- Sb4Te [P-3m1], (0001) surface: r2SCAN+D4 work function 5.26 eV
- KMoO3(OH) [P21/c]: r²SCAN volume 15.6 Å³/atom
- Sr4HfTiGe2O12 [P3221]: r²SCAN volume 11.9 Å³/atom
- Y2CdSe4 [Cmc21]: r2SCAN+rVV10 calculated band gap 1.45 eV
- Tl2TiO3 [Pnma]: HSE06 calculated Eg^dir 2.56 eV, calculated fundamental gap including spin–orbit effects 2.47 eV, mass per unit volume 6.97 g/cm³, decomposition energy ΔEd (compound minus competing phases) -67 meV atom⁻¹
- VO [Cmcm]: r2SCAN+U mass per unit volume 5.57 g/cm³, decomposition energy ΔEd (compound minus competing phases) 34 meV atom⁻¹ [measured: VO (rock-salt, Fm-3m): density 5.6 g/cm³ (stoichiometric VO1.00 with many lattice vacancies, pycnometry)]
- Cs2Pb2O3(100) slab [Pnma]: r²SCAN depth of the valence band maximum below the vacuum level in semilocal DFT 3.46 eV, semilocal EA 0.67 eV
- Ba2Cu3O5 [Cmmm]: r2SCAN+U calculated Eg^dir 1.44 eV